compound  symmetry  method  remark  enthalpy of formation [eV/atom]
BaCdSbF  P4/nmm, no. 129  DFT-r2SCAN  doubtful: it includes the strain energy of another functional's geometry  -2.03